According to DFT (r2SCAN), rhombohedral Mg1 O3 Zn2 [R3m] has a m*_DOS,e of 0.26 m_e, a hole DOS mass of 4.82 m_e and a total dielectric constant (electronic + ionic) of 7.8.